Computed values

NH2 adsorbed on Rh(211) precovered with 5.6 Cl per nm², 1.07 nm² cell by rev-vdW-DF2 -> shortest bond from adsorbate N to surface Rh 2.02 Å, N-H bond length within the adsorbate 1.03 Å